Computed values

| crystal | symmetry | theory | remark | result | measured |
|---|---|---|---|---|---|
| BaMgSn6 | P4/mmm | DFT (r2SCAN) | - | plasma frequency 5.30 eV; rms Fermi velocity 7.76 ×10⁵ m/s; resistivity times mean free path 15.2 ×10⁻¹⁶ Ω m²; lowest plasma frequency 1.79 eV; highest plasma frequency 6.37 eV; resistivity times mean free path along best axis 10.8 ×10⁻¹⁶ Ω m² | - |
| ordered In0.75Al0.25 | R-3m | DFT (r2SCAN) | - | mean Bader basin volume (In) 25.3 Å³; mean Bader basin volume (Al) 19.9 Å³ | - |
| VCo2Ga3 | P4/mmm | DFT (r2SCAN) | - | nearest neighbours (Co–Ga) 2.46 Å; nearest neighbours (V–V) 2.73 Å | - |
| Rh5Ir6Zn | Immm | DFT (r2SCAN) | - | nearest neighbours (Rh–Ir) 2.68 Å; nearest neighbours (Rh–Rh) 2.69 Å; nearest neighbours (Rh–Zn) 2.70 Å | - |
| Ti2CoB2 | P4/mbm | DFT (r2SCAN) | - | nearest neighbours (B–B) 1.76 Å; nearest neighbours (Co–B) 2.33 Å; nearest neighbours (Ti–B) 2.33 Å | - |
| Sr3Zn2Al3 | Cmcm | DFT (r2SCAN) | - | plasma frequency 2.91 eV; rms Fermi velocity 3.84 ×10⁵ m/s; resistivity times mean free path 26.8 ×10⁻¹⁶ Ω m²; lowest plasma frequency 1.94 eV; highest plasma frequency 3.91 eV; resistivity times mean free path along best axis 15.9 ×10⁻¹⁶ Ω m² | - |
| C15H21NO2 | P-1 | r²SCAN+rVV10 | - | mean Bader basin volume (C) 9.0 Å³; mean Bader basin volume (H) 6.3 Å³; mean Bader basin volume (O) 15.6 Å³; mean Bader basin volume (N) 11.5 Å³ | - |
| Cs2LaPuO6 | Fm-3m | r²SCAN+U | - | formation energy -2.65 eV per atom | - |
| Tl2Cu2GeTe4 | Fmm2 | r²SCAN+rVV10 | - | interband ε2 (0.5 eV) 2.4; interband ε2 (0.75 eV) 5.9; interband ε2 (1 eV) 8.5; interband ε2 (1.25 eV) 12; interband ε2 (1.5 eV) 12; interband ε2 (2 eV) 13 | - |
| Y4NS3 | Cmmm | DFT (r2SCAN) | - | nearest neighbours (Y–N) 2.47 Å; nearest neighbours (Y–S) 2.70 Å | - |
| Na2NiGaO4 | P2/m | r²SCAN+U | - | nearest neighbours (Ni–O) 1.93 Å; nearest neighbours (Ga–O) 1.97 Å; nearest neighbours (Na–O) 2.31 Å | - |
| Na2TlVCl6 | P1 | r²SCAN+U+rVV10 | - | site moments (V) 1.76 μB | - |
| Ti5Ga2Si2 | Cmce | DFT (r2SCAN) | - | electrons per atom (filled shells, Ti 3d) 3.0; band centre from the Fermi level (filled shells, Ti 3d) -1.57 eV; electrons per atom (filled shells, Ga 4s) 1.3; band centre from the Fermi level (filled shells, Ga 4s) -6.46 eV; electrons per atom (filled shells, Ga 4p) 2.5; band centre from the Fermi level (filled shells, Ga 4p) -2.18 eV | - |
| RbMnRuAs2 | I-4m2 | DFT (r2SCAN) | - | plasma frequency 2.96 eV; rms Fermi velocity 3.67 ×10⁵ m/s; resistivity times mean free path 23.2 ×10⁻¹⁶ Ω m²; lowest plasma frequency 1.37 eV; highest plasma frequency 3.49 eV; resistivity times mean free path along best axis 16.8 ×10⁻¹⁶ Ω m² | - |
| Rb4N2Cl3 | C2/c | r²SCAN+rVV10 | - | calculated band gap 0.95 eV | - |
| FrSrSb | P4/nmm | r²SCAN+rVV10 | - | electrons per atom (filled shells, Sb 5s) 1.8; band centre from the valence band top (filled shells, Sb 5s) -7.32 eV; electrons per atom (filled shells, Sb 5p) 4.9; band centre from the valence band top (filled shells, Sb 5p) -0.49 eV | - |
| DyCoIn5 | P4/mmm | DFT (r2SCAN) | metallic, and in good metals electrons carry most of the heat | bulk over shear modulus 1.86; longitudinal sound speed 3.93 km/s; transverse sound speed 2.20 km/s; mean sound speed 2.45 km/s; Debye temperature 261 K; minimum lattice thermal conductivity 0.59 W/(m K) | - |
| Ta5W4Cr | P4/mmm | DFT (r2SCAN) | - | interband ε2 (3 eV) 19; interband ε2 (5 eV) 21 | - |
| Np2SnF11 | Ibam | r²SCAN+U | - | site moments (Np) 2.96 μB | - |
| K2PrNpO6 | Fm-3m | DFT (r2SCAN) | - | electron density of states mass 49 m_e; effective density of conduction states at 300 K 8.7e+21 per cm³; distance to the next conduction band 0.81 eV; hole mass 2.1 m_e; hole density of states mass 25 m_e; effective density of valence states at 300 K 3.2e+21 per cm³ | - |
| RbErO2 | R-3m | DFT (r2SCAN) | - | mean Bader basin volume (Rb) 22.4 Å³; mean Bader basin volume (Er) 13.1 Å³; mean Bader basin volume (O) 15.4 Å³ | - |
| Sr3Pt2In3 | C2/m | DFT (r2SCAN) | - | elastic constant (C11) 61.2 GPa; elastic constant (C12) 49.6 GPa; elastic constant (C13) 15.9 GPa; elastic constant (C22) 79.9 GPa; elastic constant (C23) 24.5 GPa; elastic constant (C33) 76.4 GPa | - |
| BaCrO4 | P21/c | r²SCAN shifted to the HSE06 gap | - | refractive index at long wavelengths 1.99; electronic permittivity 3.95; refractive index at 589 nm 2.05; birefringence at long wavelengths 0.076; birefringence at 589 nm 0.085; Abbe number 20 | BaCrO4 (hashemite, Pnma): refractive index = 1.96 (at 589 nm, orthorhombic) |
| CaHgO2 | R-3m | DFT (r2SCAN) | - | elastic constant (C11) 99.9 GPa; elastic constant (C12) 38.5 GPa; elastic constant (C13) 56.5 GPa; elastic constant (C33) 265 GPa; elastic constant (C44) 2.6 GPa; elastic constant (C14) -0.8 GPa | - |